crystal & space group & system & theory & remark & ²⁹Si isotropic hf coupling (A_xx + A_yy + A_zz)/3 [MHz] & anisotropic HF interaction constant b for ²⁹Si (defined by A∥ = a + 2b) [MHz] \\
\hline
diamond cubic silicon & #227 & N–Ge complex (N_i–Ge_Si), charge 0, spin 1/2, about Cs symmetry, nucleus: Si with 1 N at 1.76 Å, 2 Si at 2.33 Å and 1 Ge at 2.49 Å, 3.0 Å from the atom with the most spin & DD-PBE0 on HSE06 geometries & the isotropic part lacks core polarization & -56.2 & -1.43 \\
4H-SiC & P63mc & F on C's site, 4H polytype, charge 0, spin 1/2, on the quasi-cubic site of C, about Cs symmetry, nucleus: Si with 4 C at 1.88 to 1.89 Å, 4.93 Å from the atom with the most spin, mean of 2 alike & DD-PBE0 on HSE06 geometries & the isotropic part lacks core polarization & -21.8 & -1.18 \\
β-silicon nitride & - & O–C complex (O_N–C_Si), charge 0, spin 1/2, on the N site with 3 Si at a mean 1.73 Å, about Cs symmetry, nucleus: Si with 4 N at 1.72 to 1.76 Å, 2.72 Å from the atom with the most spin, mean of 2 alike & HSE & the isotropic part lacks core polarization & -33.5 & -1.96 \\
sinoite (disilicon dinitride oxide) & - & Fe on the Si site (Fe_Si), charge +1, spin 3/2, about C1 symmetry, nucleus: Si with 1 O at 1.61 Å and 3 N at 1.71 to 1.76 Å, 2.99 Å from the atom with the most spin & DD-PBE0 on HSE06 geometries & the ground state is unsure; the isotropic part lacks core polarization & -7.86 & -0.82 \\
α-quartz silica & - & F–As complex (F_i–As_Si), charge -1, spin 1/2, about C1 symmetry, nucleus: Si with 4 O at 1.60 to 1.63 Å, 3.07 Å from the atom with the most spin & PBEsol on HSE06 geometries & this charge is never the stable one; the isotropic part lacks core polarization & -10.8 & -1.83 \\